We ran PW91 on wurtzite AlSb and found that its ΔHf is -0.2 eV atom⁻¹. Measurements on AlSb (F-43m) find a formation enthalpy of -50.2 kJ/mol. We ran DFT (PBE) on SnO₂ (space group C2/c) and found that its ΔHf is -1.4 eV atom⁻¹. Experimentally, SnO2 (rutile, P42/mnm) has a formation enthalpy of -580 kJ/mol.